formula & space group & method & lowest ω$_{opt}$(Γ) (< 0 if imaginary) [cm⁻¹] \\
\hline
ordered Mg$_{0.2}$Cd$_{0.8}$S$_{0.4}$Se$_{0.6}$ & #160 & PBEsol & 24.84 \\